Relaxed structures from a DFT study of Ga on Hf's site near the interface of amorphous HfO2 on amorphous InGa3Zn2O8

They can include metastable forms and reference structures, such as a clean host or a free molecule. Learned potentials proposed many of the starting structures, and made any amorphous part.

A periodic cell (Ga61Hf79In20O320Zn40, charge -1), relaxed in HSE06:
520
Lattice="11 11 0 -11 11 0 0 0 25.96" pbc="T T T"
Ga 0.864 4.867 0.156
Ga 0.898 15.882 0.166
O 5.793 8.828 0.347
O 0.687 1.347 0.387
O 0.661 12.288 0.399
Ga -9.244 9.284 0.493
Ga 1.754 9.402 0.542
O 4.184 11.073 0.641
O 0.62 18.86 0.603
O 4.523 5.729 0.697
O -6.733 10.98 0.651
O 4.45 16.748 0.719
O -0.877 16.767 0.836
O -0.702 5.868 0.914
O 0.334 8.211 0.925
O 3.288 8.382 0.859
O -7.578 8.458 0.896
Zn -6.237 12.87 0.996
Zn 4.763 12.916 0.994
In -1.234 2.471 1.118
In -1.233 13.373 1.124
O -3.266 9.922 1.287
O 7.839 9.857 1.346
O 1.823 5.53 1.639
Zn 7.192 7.914 1.611
O -3.846 5.854 1.692
Zn -3.696 11.804 1.697
Zn 7.351 11.784 1.67
O 1.733 16.486 1.706
O -3.773 16.87 1.73
Zn -3.971 7.958 1.755
In -1.131 20.857 1.847
In -1.214 9.728 1.872
Ga 4.677 9.681 1.861
O -9.974 10.308 1.908
O 1.091 10.373 1.999
Zn -5.266 15.579 2.041
Ga -6.542 9.751 2.078
Ga -9.591 12.274 2.133
Ga 1.446 12.264 2.15
O -4.794 13.589 2.135
O 6.167 13.696 2.131
Zn 5.639 15.626 2.054
O -7.85 13.012 2.183
O 3.162 13.049 2.214
Ga 0.309 17.844 2.229
Ga 0.506 6.788 2.259
O 0.589 3.026 2.383
O -2.058 7.722 2.386
O 0.572 13.932 2.429
In 3.341 17.777 2.422
O -1.515 18.783 2.425
In 3.471 6.756 2.462
O -1.65 11.794 2.465
O 9.366 11.887 2.488
Ga -2.093 16.471 2.542
O -2.087 3.768 2.553
Ga -2.134 5.659 2.553
O -2.149 14.613 2.557
Zn 2.613 3.836 2.676
Zn 2.612 14.854 2.694
O 5.215 7.978 2.856
O -5.844 8.051 2.85
O 5.886 11.045 2.873
O -5.238 11.016 2.972
O 1.734 7.834 3.144
O 1.604 18.853 3.112
O 4.226 4.877 3.341
O 3.516 10.101 3.342
O 4.183 15.966 3.367
O -0.408 5.802 3.534
O -7.691 10.151 3.465
O -0.407 16.645 3.494
Zn 4.11 11.947 3.641
Zn -3.49 13.778 3.642
Zn 7.497 13.938 3.552
Ga -9.53 9.646 3.744
Ga 1.725 9.649 3.693
Zn -6.965 11.988 3.698
Ga 0.144 4.075 3.867
Ga 0.205 14.99 3.912
O -0.857 9.623 4.021
O 1.222 11.68 4.109
O -9.821 11.759 4.057
O -0.678 20.718 4.076
O -2.82 6.024 4.338
O -2.784 17.058 4.277
Ga 6.788 10.624 4.4
O 1.886 4.239 4.545
In -2.036 7.954 4.534
Ga -4.278 10.621 4.468
In -0.901 11.735 4.495
In 10.088 11.833 4.522
In -1.895 18.96 4.492
O 7.139 8.86 4.617
O 1.922 15.198 4.607
Ga -5.639 7.843 4.698
Ga 5.485 7.858 4.67
O -3.99 8.851 4.709
O 3.445 6.836 4.895
O -2.993 11.945 4.927
O 3.409 17.915 4.89
O -0.75 2.977 5.04
O 8.031 11.935 4.954
Ga 3.451 5.008 5.141
O -0.722 13.89 5.054
O -4.386 14.566 5.101
O 6.6 14.553 5.093
Ga 3.455 16.069 5.162
O -7.3 12.943 5.277
O 3.742 12.864 5.253
O 1.657 9.274 5.543
Ga -3.758 16.195 5.529
Ga -3.813 5.18 5.575
O 1.611 20.314 5.607
O -5.159 6.407 5.713
O 5.918 6.432 5.702
O 5.875 11.157 5.917
O -5.136 11.22 5.982
In -9.088 12.256 6.014
In 1.933 12.257 6.006
Ga 2.767 7.976 6.125
Zn 5.06 13.886 6.144
Zn -5.919 13.896 6.168
Ga 2.731 19.027 6.163
O 4.578 8.658 6.31
O -6.456 8.678 6.359
O -1.283 7.897 6.471
O -1.253 18.884 6.459
O -0.172 0.365 6.592
Zn 0.027 9.308 6.614
O -0.198 11.297 6.557
Ga 7.397 12.035 6.736
Zn -0.013 20.355 6.673
Ga -0.534 3.412 6.804
O 4.077 4.51 6.827
Ga -3.551 12.083 6.757
Ga -0.543 14.355 6.814
O 4.063 15.502 6.832
Ga 4.729 10.347 7.071
Ga -6.268 10.367 7.115
O 1.093 2.687 7.294
O -3.071 5.186 7.287
O -0.462 5.157 7.295
O 1.064 13.602 7.333
O -0.455 16.103 7.302
O -3.047 16.178 7.262
Zn -5.354 7.232 7.41
Zn 5.659 7.22 7.396
O -7.973 11.012 7.397
O 3.028 10.99 7.382
O -1.88 2.358 7.6
Ga -1.873 6.598 7.622
O -4.675 13.302 7.574
O -1.912 13.295 7.579
O 6.318 13.284 7.553
Ga -1.87 17.595 7.615
O 2.039 7.43 7.718
O 2.036 18.399 7.733
O -2.706 10.738 7.785
O 8.309 10.759 7.783
O -3.615 7.636 8.235
O 7.398 7.641 8.226
Ga -1.085 11.598 8.195
Ga 9.892 11.681 8.202
Zn 0.923 5.897 8.29
Zn 0.923 16.863 8.292
O -5.236 10.379 8.618
O 5.777 10.394 8.567
In -3.312 3.586 8.667
O 0.402 9.804 8.655
In -3.304 14.594 8.668
O 0.413 20.783 8.664
Ga 4.221 4.664 8.755
Ga 7.439 9.41 8.842
Ga 4.216 15.657 8.768
O -6.462 6.639 8.891
O 4.545 6.649 8.877
Ga -3.56 9.402 8.856
Ga -8.807 10.333 8.898
Ga 2.196 10.333 8.892
Zn 1.779 2.655 9.016
Zn 1.782 13.644 9.041
O -0.804 6.89 9.221
Zn -5.53 12.536 9.186
Zn 5.463 12.518 9.173
O -7.226 13.882 9.165
O 3.776 13.87 9.17
O -0.805 17.875 9.212
Ga 2.851 7.386 9.45
O -4.978 15.633 9.548
Ga 2.84 18.373 9.466
O 2.37 5.47 9.609
O -7.558 9.165 9.59
O 3.455 9.171 9.577
O 6.02 15.624 9.563
O 2.362 16.453 9.623
Ga -0.275 8.686 10.006
O -9.059 11.778 9.963
O 1.963 11.763 9.984
O -1.103 11.97 10.024
O 9.892 11.986 10.038
Ga -0.281 19.677 10.006
O -2.052 9.306 10.128
O 8.943 9.309 10.115
O -3.825 13.054 10.098
O 7.167 13.052 10.088
In -4.679 6.636 10.187
In 6.321 6.639 10.178
O -2.131 4.155 10.449
O -2.141 15.155 10.441
O -4.573 8.829 10.487
O 6.416 8.841 10.471
O 1.337 7.84 10.609
O 1.322 18.816 10.618
Ga -1.448 5.865 10.686
Ga -6.137 9.884 10.662
Ga 4.849 9.878 10.677
Ga -1.453 16.858 10.682
O 1.126 3.152 10.754
O -6.186 11.705 10.77
O 4.826 11.695 10.774
O 1.114 14.137 10.773
Ga -2.687 11.943 11.018
Ga 8.301 11.949 11.022
Zn -10.524 11.439 11.128
Zn 0.475 11.452 11.128
O -2.862 6.849 11.176
In -7.697 13.001 11.204
In 3.315 12.988 11.227
O -2.861 17.855 11.162
Ga 1.843 4.803 11.407
Ga 1.829 15.79 11.429
Zn 7.235 14.492 11.548
Zn -3.76 14.481 11.555
O 3.531 4.019 11.719
O -0.02 5.333 11.695
Ga -3.047 8.807 11.682
Ga 7.947 8.814 11.666
O 3.524 15.009 11.72
O -0.049 16.31 11.718
O -5.919 6.67 11.863
O 5.091 6.665 11.861
O 0.093 9.611 11.871
O 0.077 20.597 11.863
In -0.721 3.161 12.04
In -0.726 14.158 12.075
O -3.292 10.691 12.214
O 7.702 10.691 12.211
O -6.471 9.377 12.38
O 4.496 9.364 12.385
Ga 4.729 5.059 12.544
Ga 1.132 8.049 12.501
O -2.632 13.111 12.506
O 8.347 13.117 12.506
Ga 4.718 16.06 12.534
Ga 1.115 19.03 12.505
O -0.026 1.304 12.8
O 2.114 6.335 12.837
O -0.011 12.293 12.818
O 2.094 17.316 12.839
O -8.204 11.947 12.91
O 2.821 11.976 12.964
O -4.763 15.125 12.981
O 6.23 15.133 12.972
Zn -5.309 8.058 13.185
Zn 5.686 8.058 13.178
O 1.268 3.719 13.338
O 7.589 8.244 13.347
O 1.261 14.716 13.347
O -0.406 7.41 13.413
O -3.401 8.246 13.368
O -0.421 18.392 13.425
Zn -0.598 10.442 13.483
Zn 10.382 10.44 13.465
Zn -7.547 10.229 13.61
Zn 3.465 10.238 13.641
O -1.297 4.222 13.816
Hf 0.26 5.527 13.877
O -1.299 15.195 13.877
Hf 0.244 16.514 13.906
Hf 1.551 1.927 14.106
O 2.096 8.637 14.073
Hf -3.581 11.804 14.102
Hf 7.414 11.824 14.095
Hf 1.534 12.936 14.139
O 2.099 19.623 14.055
O 4.333 5.259 14.396
O 4.305 16.25 14.383
Zn -2.078 7.471 14.538
Zn -2.098 18.448 14.511
Hf 3.18 6.932 14.714
O -2.048 10.707 14.741
O 8.935 10.712 14.734
O -5.272 13.03 14.727
O 5.711 13.049 14.714
Hf 3.172 17.931 14.717
O -6.082 7.94 14.966
O 4.911 7.967 14.959
O -10.431 10.862 15.036
Hf 5.765 15.042 15.043
O 0.567 10.889 15.097
Hf -5.216 15.024 15.054
O -4.856 10.62 15.273
O 6.117 10.643 15.26
O 8.455 13.159 15.345
O 1.664 5.688 15.377
O -2.561 13.139 15.366
O 1.663 16.675 15.387
O -7.68 10.576 15.507
O 3.322 10.585 15.544
O -7.989 13.41 15.502
O -3.655 5.086 15.604
O -0.91 5.962 15.626
O 2.963 13.429 15.552
O -3.629 16.043 15.642
O 0.368 2.257 15.739
O 0.305 13.321 15.749
O -0.909 16.933 15.662
Hf -1.849 4.104 15.823
Hf -1.809 15.06 15.9
Hf -9.423 9.49 16.141
Hf -1.069 11.892 16.131
Hf 9.948 11.889 16.106
Hf -6.389 11.978 16.13
Hf 4.591 12.023 16.125
O -3.069 18.924 16.115
O -3.032 7.914 16.166
Hf 1.583 9.478 16.156
Hf -4.838 8.859 16.433
Hf 6.149 8.892 16.42
O 2.701 7.692 16.599
O 2.693 18.692 16.595
O -0.003 8.146 16.718
O 0.004 19.136 16.654
O 5.416 14.938 17.019
O -5.582 14.97 17.036
Hf 1.833 3.005 17.147
O -0.044 4.131 17.079
Hf 0.678 6.221 17.092
Hf 0.706 17.247 17.104
Hf 1.791 14.019 17.203
O -0.042 15.159 17.18
O 5.462 7.199 17.534
O -0.925 10.431 17.535
O 10.174 10.405 17.458
O -5.52 7.197 17.558
O -5.019 12.222 17.617
O 5.93 12.205 17.62
O -2.56 4.267 17.726
Hf -1.858 19.552 17.66
Hf -4.151 5.63 17.807
Hf -1.868 8.515 17.765
O 7.513 9.768 17.845
O -2.566 15.335 17.816
Hf -4.169 16.655 17.803
O -1.479 1.813 17.901
O -6.062 9.739 17.893
O -3.525 9.685 17.919
O 4.955 9.701 17.941
O -8.8 10.096 17.876
O 2.169 10.086 17.899
O -7.471 12.894 17.886
O -1.464 12.933 17.891
O 3.488 12.909 17.925
O 2.174 4.845 18.006
O 2.172 15.87 18.035
Hf -7.335 8.114 18.442
Hf 3.674 8.083 18.436
O 1.082 1.774 18.521
O 1.042 12.72 18.549
O -2.79 17.938 18.622
O -2.762 6.842 18.682
Hf -5.694 13.845 18.8
Hf 5.282 13.84 18.805
Hf -0.945 3.624 18.913
O -0.25 5.759 18.921
O -0.29 16.849 18.926
O 1.646 7.517 18.989
Hf -0.984 14.79 19.021
O 1.634 18.551 18.973
Hf -4.57 10.949 19.221
Hf 6.414 10.927 19.229
Hf -0.909 11.524 19.245
Hf 10.079 11.369 19.259
Hf -8.297 11.499 19.307
Hf 2.677 11.493 19.328
O -4.912 15.784 19.434
O 6.057 15.778 19.41
O -0.899 19.55 19.483
O -0.877 8.4 19.558
O 3.817 6.435 19.653
O 3.81 17.492 19.691
O -4.043 13.146 19.804
O 6.913 13.096 19.814
Hf 1.763 5.623 19.918
O -6.331 11.946 19.984
O 4.638 11.913 19.994
Hf 1.736 16.679 19.954
O -7.706 9.438 20.088
O 3.264 9.429 20.086
O -10.181 10.802 20.144
O -2.606 10.832 20.108
O 8.358 10.794 20.144
Ga -1.576 17.672 20.126
O 0.757 10.791 20.18
O 0.74 3.883 20.306
O -2.138 4.494 20.286
O 0.768 14.897 20.292
O -1.083 2.038 20.44
O -6.79 14.428 20.435
O 4.218 14.428 20.446
Hf -1.549 6.483 20.45
Hf 0.935 8.774 20.517
O -1.165 13.174 20.5
O -2.031 15.738 20.542
Hf 0.912 19.774 20.543
O -4.841 9.75 20.913
O 6.185 9.651 20.88
O -8.593 12.604 21.123
O 2.368 12.598 21.138
Hf 4.717 5.3 21.151
Hf 4.714 16.331 21.173
O 0.4 6.777 21.281
O -2.94 7.676 21.326
Hf -3.356 14.31 21.291
Hf 7.576 14.263 21.311
O 0.374 17.803 21.265
O -2.674 18.525 21.415
Hf 0.595 2.263 21.516
Hf 0.58 13.318 21.549
O 2.656 5.578 21.736
O 2.641 16.587 21.745
Hf 4.382 9.072 21.834
Hf 8.208 9.536 21.776
Hf -2.889 9.63 21.788
O 5.254 7.168 21.949
Hf -6.626 9.046 21.862
O -0.713 9.43 21.94
O -0.663 20.548 21.871
O -4.387 4.915 21.975
O -5.713 7.183 22.015
Hf -6.752 13.009 22.009
Hf 4.222 13.006 22.006
O -4.351 15.929 21.99
O 2.279 8.431 22.115
O 2.279 19.448 22.14
O -1.891 5.704 22.499
O -6.735 10.969 22.523
O 4.304 10.961 22.514
O 6.224 13.143 22.539
O -4.737 13.188 22.516
O -2.293 2.765 22.915
O -6.73 14.993 22.914
O 4.222 14.968 22.891
Hf -3.899 17.721 22.867
Hf -3.781 6.689 22.953
O -2.314 13.9 22.982
O 0.491 3.462 23.107
Hf 1.638 6.772 23.061
Hf 1.588 17.765 23.059
O 0.461 0.949 23.228
O 0.419 11.941 23.23
O 0.53 14.453 23.152
O 7.094 8.694 23.412
O -2.327 10.764 23.442
O -3.84 8.737 23.451
O 8.715 10.591 23.508
Hf -0.33 10.144 23.732
Hf -1.322 4.324 23.826
O -2.12 17.094 23.804
Hf -0.243 21.135 23.757
O 0.218 19.154 23.866
O 0.395 8.216 24.01
O -6.743 8.925 24.005
O 4.252 8.896 23.969
O -7.82 12.706 24.019
O 3.216 12.675 24.007
Hf -1.274 15.28 24.024
O 3.114 6.363 24.399
Hf 7.096 13.167 24.442
O 3.107 17.354 24.373
O 0.302 5.791 24.479
O -5.209 5.966 24.48
O 5.883 6.096 24.516
Hf -3.911 13.242 24.454
O 0.358 16.743 24.512
Hf 4.011 10.837 24.567
Hf -7.068 10.852 24.555
Hf 1.287 2.185 24.663
O -2.567 6.694 24.748
O -4.927 11.342 24.695
Hf 1.333 13.106 24.691
Hf 4.144 4.505 24.808
O 6.176 11.236 24.75
Hf 4.134 15.486 24.768
O -9.104 10.255 24.909
O 1.931 10.331 24.941
O -2.964 3.952 24.99
Hf -3.497 9.955 25.116
Hf 7.615 9.755 25.169
O -2.932 14.924 25.212
Hf -6.393 7.449 25.349
Hf -0.941 18.333 25.328
Hf -0.818 7.361 25.375
Hf 4.577 7.489 25.378
O -1.425 9.41 25.422
O -5.59 14.021 25.415
O 5.427 13.999 25.375
O -0.312 3.497 25.519
O 2.341 3.839 25.451
O 2.349 14.789 25.482
O -0.27 14.431 25.571
O -1.183 20.567 25.552
O -2.914 18.655 25.702
Zn -3.76 5.485 25.792
Zn -3.589 16.663 25.752
O -2.782 12.268 25.873
O -4.763 8.428 25.951
O 8.247 12.373 25.957
